DFT results

MgO2Sr (P4/nmm, no. 129) was studied in DFT (LDA) (remark: doubtful: it includes the strain energy of another functional's geometry), where its formation energy equals -2.94 eV/atom.
Within DFT-r2SCAN, CuNi2Ta (I-4m2, no. 119) (remark: doubtful) is found to have a Drude plasma energy (along c) of 1.890 eV.
Within PET-OMat-S (machine-learned potential), YCu2GeSi (I4mm) is found to have a shear modulus (Hill average) of 60.73 GPa, a Young's modulus (Hill average) of 153.4 GPa, an elastic constant C11 of 184.4 GPa, an elastic constant C12 of 53.65 GPa, an elastic constant C13 of 79.65 GPa and an elastic constant C33 of 178.6 GPa.
Within DFT-PBEsol, CdS4Se2Zn5 (P3m1, no. 156) is found to have an electron effective mass of 0.13 m_e.